{"formula": "V2OH2F2", "sg": "C2/c", "xc": "vdW-DF2", "remark": "doubtful: it includes the strain energy of another functional's geometry", "ΔH_f [eV atom⁻¹]": -1.8}
{"formula": "monoclinic hafnium molybdate", "sg": "C2/c, monoclinic", "xc": "hybrid DFT (HSE06)", "ΔH_f [eV atom⁻¹]": -2.4}
{"formula": "D4-ordered silver antimony telluride", "experimental value": "AgSbTe2 (Fm-3m): formation enthalpy = -44.5 kJ/mol, or -0.115 eV/atom (298 K, EMF)", "xc": "DFT-PBEsol", "ΔH_f [eV atom⁻¹]": -0.1}
{"formula": "TiS5", "sg": "Cmcm", "xc": "MS-PBEl", "remark": "doubtful: it includes the strain energy of another functional's geometry", "ΔH_f [eV atom⁻¹]": -0.5}
{"formula": "rhombohedral RuRh₂Pd", "sg": "R-3m, rhombohedral", "xc": "r2SCAN-L", "remark": "doubtful: it includes the strain energy of another functional's geometry", "ΔH_f [eV atom⁻¹]": 0.0}
{"formula": "monoclinic VSnS₄", "sg": "P2/c, monoclinic", "case": "two-dimensional structure, 1 layer", "xc": "r2SCAN+D3(BJ)", "remark": "doubtful: it includes the strain energy of another functional's geometry", "ΔH_f [eV atom⁻¹]": -0.7}
{"formula": "tetragonal Hf₃Ti₄N₇", "sg": "I4mm, tetragonal", "xc": "DFT-PBEsol", "ΔH_f [eV atom⁻¹]": -1.9}
{"formula": "tetragonal Cs₂AgPbBr₆", "sg": "I4/m, tetragonal", "xc": "SevenNet-0 (machine-learned potential)", "ΔH_f [eV atom⁻¹]": -1.2}
{"formula": "hexagonal Nb₄AlSiC₂", "sg": "P-6m2, hexagonal", "xc": "hybrid DFT (HSE06)", "remark": "doubtful: it includes the strain energy of another functional's geometry", "ΔH_f [eV atom⁻¹]": -0.7}
{"formula": "V4Mo5", "sg": "C2/m", "xc": "DFT (r2SCAN)", "ΔH_f [eV atom⁻¹]": -0.1}
{"formula": "tetragonal RbK₂H₂F", "sg": "I4/mmm, tetragonal", "xc": "DFT (r2SCAN)", "ΔH_f [eV atom⁻¹]": -1.2}
{"formula": "Co2NiAu6Ga6", "sg": "R3", "xc": "BEEF-vdW", "remark": "doubtful: it includes the strain energy of another functional's geometry", "ΔH_f [eV atom⁻¹]": 0.0}
{"formula": "tetragonal AgLiMnAsTe₄", "sg": "I-4, tetragonal", "xc": "DFT-PBEsol", "ΔH_f [eV atom⁻¹]": -0.1}
{"formula": "tetragonal TiNb₄Mo₅", "sg": "P4/mmm, tetragonal", "xc": "PET-MAD-S 1.6 (machine-learned potential)", "ΔH_f [eV atom⁻¹]": -0.1}
{"formula": "monoclinic Mn₃CrCo₄Ge₄", "sg": "C2/m, monoclinic", "xc": "PET-OMat-S (machine-learned potential)", "ΔH_f [eV atom⁻¹]": -0.2}
{"formula": "monoclinic MgGe₂O₅", "sg": "C2/c, monoclinic", "xc": "BLYP+D3(BJ)", "remark": "doubtful: it includes the strain energy of another functional's geometry", "ΔH_f [eV atom⁻¹]": -1.9}
{"formula": "monoclinic Ga₅Al₃As₄Sb₄", "sg": "Cm, monoclinic", "xc": "hybrid DFT (HSE06)", "remark": "doubtful: it includes the strain energy of another functional's geometry", "ΔH_f [eV atom⁻¹]": -0.4}
{"formula": "orthorhombic SrCaMg₄As₂P₂", "sg": "Cmmm, orthorhombic", "xc": "TPSS", "ΔH_f [eV atom⁻¹]": -0.9}
{"formula": "hexagonal NaFeH₃", "sg": "P6₃/mmc, hexagonal", "xc": "r2SCAN-L", "remark": "doubtful: it includes the strain energy of another functional's geometry", "ΔH_f [eV atom⁻¹]": -0.1}
{"formula": "orthorhombic CoPt₂Ni", "sg": "Pmm2, orthorhombic", "xc": "OFR2", "remark": "doubtful: it includes the strain energy of another functional's geometry", "ΔH_f [eV atom⁻¹]": 0.0}
{"formula": "SrMg3C8", "sg": "Cm", "xc": "PET-OMat-S (machine-learned potential)", "ΔH_f [eV atom⁻¹]": 0.3}
{"formula": "monoclinic Ag₄Cu", "sg": "C2/c, monoclinic", "xc": "hybrid DFT (HSE06)", "remark": "doubtful: it includes the strain energy of another functional's geometry", "ΔH_f [eV atom⁻¹]": 0.1}
{"formula": "rhombohedral SrCaPtAl", "sg": "R3m, rhombohedral", "xc": "r2SCAN+SOC", "ΔH_f [eV atom⁻¹]": -0.7}
{"formula": "hexagonal Hf₂Al", "sg": "P6₃/mmc, hexagonal", "xc": "PET-OMAD-S (machine-learned potential)", "ΔH_f [eV atom⁻¹]": -0.3}
{"formula": "CoCu4Al5", "sg": "C2/m", "xc": "DFT (LDA)", "remark": "doubtful: it includes the strain energy of another functional's geometry", "ΔH_f [eV atom⁻¹]": -0.3}
{"formula": "InGa3S4", "sg": "Cm", "xc": "PET-OMat-S+D3(BJ) (machine-learned potential)", "ΔH_f [eV atom⁻¹]": -0.7}
{"formula": "tetragonal TaSiP", "sg": "P4/nmm, tetragonal", "xc": "mBEEF", "remark": "doubtful: it includes the strain energy of another functional's geometry", "ΔH_f [eV atom⁻¹]": -0.5}
{"formula": "tetragonal SrLa₂", "sg": "I4/mmm, tetragonal", "xc": "DFT-PBEsol", "ΔH_f [eV atom⁻¹]": 0.1}
{"formula": "tetragonal Ca₄SnP", "sg": "P4/mmm, tetragonal", "xc": "DFT (LDA)", "remark": "doubtful: it includes the strain energy of another functional's geometry", "ΔH_f [eV atom⁻¹]": -0.8}
{"formula": "monoclinic Y₄SnSbSe₂", "sg": "P2/m, monoclinic", "xc": "hybrid DFT (HSE06)", "ΔH_f [eV atom⁻¹]": -1.6}
{"formula": "Ba4Ti4P7N", "sg": "I-42m", "xc": "DFT-PBEsol", "ΔH_f [eV atom⁻¹]": -1.1}
{"formula": "monoclinic NdY₃S₆", "sg": "P2₁/m, monoclinic", "xc": "DFT (r2SCAN)", "remark": "doubtful: it includes the strain energy of another functional's geometry", "ΔH_f [eV atom⁻¹]": -2.4}